Calculated properties

According to optB88-vdW//r2SCAN+rVV10, tricarbonyl(cycloheptatriene)molybdenum adsorbed on a full inhibitor layer of acetylacetone (enol) (bound by Hacac → C5H7O2* + ½ H2; 3.4 per nm²) on bare TiN(100) (1.78 nm² cell) (remark: not checked against measurements; its electronic state is in doubt) has a molecular adsorption energy (negative if bound) of -0.75 eV.
At the transition-state theory on HSE06-D3(BJ)//r2SCAN+rVV10 level, the reaction Mo(NMe2)3* + H2 → MoH(NMe2)2* + HNMe2 on methylated amorphous SiO2 (a model of SiOCH), with 2.8 Si-CH3 and 1.4 OH per nm², carrying the product of O-H* + Mo(NMe2)4 → O-Mo(NMe2)3* + HNMe2 (1.45 nm² cell, gas at 10 Pa) (remark: not checked against measurements; a bond of the adsorbed molecule is much longer than in the gas; one patch of a glass that a learned potential made; the reference surface isn't in its lowest form; the reference surface relaxed to a lower form; the slab may have a lower form) shows a Arrhenius activation energy of the reaction from the adsorbed state (250 °C) of 1.01 eV and a log10 of the rate constant of the reaction from the adsorbed state in s⁻¹ (250 °C) of 3.1.
At the r2SCAN+rVV10 level, the reaction Mo(PhEt)2 → C16H19Mo* + H* (by C-H scission; Mo(PhEt)2 = bis(ethylbenzene)molybdenum) at a full inhibitor layer of aniline (bound by aniline → C6H6N* + ½ H2; 2.7 per nm²) on bare W(110) (1.48 nm² cell) (remark: not checked against measurements) shows an activation barrier (from the adsorbed state) of 1.19 eV.
According to transition-state theory on ωB97M-V//r2SCAN+rVV10, the reaction C3H7O* + H2O → iPrOH + OH* at a full inhibitor layer of isopropanol (bound by iPrOH + OH* → C3H7O* + H2O; 5.0 per nm²) on amorphous HfO2 surface with an OH density of 6.7 nm⁻² (1.19 nm² cell, gas at 10 Pa) (remark: r2SCAN+rVV10 missed its lab check on layers' densities and losses; an unconfirmed saddle; one patch of a glass that a learned potential made; the top comes before the co-reactant splits; with estimated vibrations) has a Arrhenius activation energy of the reaction from the adsorbed state (250 °C) of 0.84 eV, a log10 of the rate constant of the reaction from the adsorbed state in s⁻¹ (250 °C) of 7.3 and a log10 of the reaction probability per collision (250 °C) of -2.6.
According to r2SCAN+rVV10, the reaction C2H5S* + H2 → C2H6S + H* at a full inhibitor layer of diethyl sulfide (bound by Et2S → C2H5S* + C2H5*; 2.5 per nm²) on clean Ru(0001) surface (1.57 nm² cell) (remark: this method missed its lab check on layers' densities and losses; the reference surface relaxed to a lower form) has a transition-state energy (relative to the separated reactants) of 0.85 eV, a reaction energy (from the separated reactants to the adsorbed products) of 0.75 eV, a reaction energy (from the separated reactants to the separated products) of 1.74 eV and a desorption energy of the gaseous product of 0.99 eV.
At the transition-state theory on ωB97M-V//r2SCAN+rVV10 level, bis(cyclopentadienyl)dihydridomolybdenum adsorbed on a full inhibitor layer of acetic acid (bound by AcOH + NH2* → C2H3O2* + NH3; 4.3 per nm²), less one molecule per cell, on amorphous Si3N4 with 4.3 NH2 and 4.3 NH per 100 Å² of surface (1.16 nm² cell) (remark: not checked against measurements; one patch of a glass that a learned potential made; the slab has a lower form; with estimated vibrations) shows a Arrhenius activation energy of molecular desorption (250 °C) of 0.90 eV, a log10 of the rate constant of molecular desorption in s⁻¹ (150 °C) of 6.3, a log10 of the rate constant of molecular desorption in s⁻¹ (250 °C) of 8.4 and a log10 of the rate constant of molecular desorption in s⁻¹ (350 °C) of 9.8.
At the r2SCAN+rVV10 level, the reaction Ru(EtCp)2 → C14H17Ru* + H* (by C-H scission; Ru(EtCp)2 = bis(ethylcyclopentadienyl)ruthenium) at a full inhibitor layer of isopropanol (bound by iPrOH → C3H7O* + ½ H2; 3.4 per nm²) on bare Cu(111) (1.48 nm² cell) (remark: not checked against measurements; the inhibitors move aside, over an unknown barrier) shows a transition-state energy (relative to the separated reactants) of 1.34 eV, an activation barrier (from the adsorbed state) of 1.96 eV, a shift of the transition-state energy by the inhibitor (inhibited less uninhibited surface, each at its best site) of 1.38 eV and a reaction energy (from the separated reactants to the adsorbed products) of 0.63 eV.
According to HSE06-D3(BJ)//r2SCAN+rVV10, H2 adsorbed on hydroxylated monoclinic ZrO2(-111), with 4.5 bridging OH per nm², carrying the product of O-H* + Ru(EtCp)(dmpd) → O-Ru(EtCp)* + Hdmpd (1.33 nm² cell) (remark: not checked against measurements; includes a rearrangement of the surface) has a molecular adsorption energy (negative if bound) of -0.12 eV.
At the optB88-vdW//r2SCAN+rVV10 level, the reaction C4H12NOSi* + H2 → C4H13NOSi + H* at a full inhibitor layer of bis(dimethylamino)dimethylsilane (bound by SiMe2(NMe2)2 + H* → SiC4H12N* + C2H7N; 2.0 per nm²) on a-MoO3 surface (4.1 OH nm⁻²) representing the native oxide of molybdenum (1.46 nm² cell) (remark: r2SCAN+rVV10 missed its lab check on layers' densities and losses; one patch of a glass that a learned potential made) shows an activation barrier (from the adsorbed state) of 2.11 eV, a transition-state energy (relative to the separated reactants) of 1.92 eV, a reaction energy (from the separated reactants to the adsorbed products) of 0.64 eV, a reaction energy (from the separated reactants to the separated products) of 2.36 eV and a desorption energy of the gaseous product of 1.72 eV.
According to transition-state theory on ωB97M-V//r2SCAN+rVV10, tetrakis(tert-butoxo)hafnium adsorbed on bare amorphous Al2O3 (1.11 nm² cell, gas at 10 Pa) (remark: not checked against measurements; crowded by its periodic images; one patch of a glass that a learned potential made) has a log10 of the equilibrium fractional coverage by the intact molecule, ignoring reactions (250 °C) of 0.0.
At the transition-state theory on r2SCAN+rVV10 level, bis(ethylcyclopentadienyl)ruthenium adsorbed on a full inhibitor layer of (dimethylamino)trimethylsilane (bound by SiMe3(NMe2) + H* → SiC3H9* + C2H7N; 2.8 per nm²), less one molecule per cell, on wurtzite CoO(0001) with 5.7 bridging OH per nm² (a model of native cobalt oxide) (1.40 nm² cell, gas at 10 Pa) (remark: not checked against measurements; with estimated vibrations) shows a log10 of the equilibrium fractional coverage by the intact molecule, ignoring reactions (250 °C) of -5.3.